Simulation summary

## tetragonal Sr4SbPO (I4mm), free carriers (electrons)
r2SCAN + spin-orbit coupling results
Seebeck coefficient (1e+18 cm⁻³ doping, 900 K): -510 μV K⁻¹
Seebeck coefficient (1e+19 cm⁻³ doping, 900 K): -315 μV K⁻¹
Seebeck coefficient (1e+20 cm⁻³ doping, 900 K): -143 μV K⁻¹

## ErH3 (P-3c1), holes
r2SCAN + spin-orbit coupling results
remark: The undoped crystal's own electrons and holes change the coefficient by 10 μV/K or more up to 10¹⁹ per cm³ at 300 K, up to 10²⁰ at 600 K and up to 10²⁰ at 900 K, and the second set's often at heavier doping and lower temperature too. Those values hang on the gap, and on giving electrons and holes the same relaxation time. r2SCAN can close a real gap. In the DFT code and without spin-orbit coupling, HSE06 gives these bands a gap of 0.15 eV
Seebeck coefficient (1e+18 cm⁻³ doping, 900 K): 11 μV K⁻¹
Seebeck coefficient (1e+19 cm⁻³ doping, 900 K): 23 μV K⁻¹
Seebeck coefficient (1e+20 cm⁻³ doping, 900 K): 89 μV K⁻¹

## Ge3Si13 (P1), electrons
HSE06 + spin-orbit coupling results
Seebeck coefficient (1e+18 cm⁻³ doping, 900 K): -618 μV K⁻¹
Seebeck coefficient (1e+19 cm⁻³ doping, 900 K): -447 μV K⁻¹
Seebeck coefficient (1e+20 cm⁻³ doping, 900 K): -254 μV K⁻¹
Seebeck coefficient (1e+21 cm⁻³ doping, 900 K): -97 μV K⁻¹

## triclinic BiInTa2O8 (P-1), hole-type charge carriers
r2SCAN + spin-orbit coupling results
remark: The holes are so heavy that they may hop rather than move in bands, which the calculation assumes
Seebeck coefficient (1e+18 cm⁻³ doping, 900 K): 814 μV K⁻¹
Seebeck coefficient (1e+19 cm⁻³ doping, 900 K): 616 μV K⁻¹
Seebeck coefficient (1e+20 cm⁻³ doping, 900 K): 417 μV K⁻¹
Seebeck coefficient (1e+21 cm⁻³ doping, 900 K): 217 μV K⁻¹